First-principles data

Task: estimate the DFT (r2SCAN) result for Ti4CoCu8Al3 [P4/mmm] (+1.6% biaxial strain in the (001) plane).
Answer: electronic DOS in a window of about ±0.4 eV centered on the Fermi energy 0.555 states/eV per atom, DOS spin polarization near EF 6.74 % and maximum spin magnetic moment on a single atom 1.806 Bohr magnetons

Task: estimate the hybrid DFT (HSE06) result for AsIrZr [P4/nmm].
Answer: electronic DOS in a window of about ±0.4 eV centered on the Fermi energy 0.420 states/eV per atom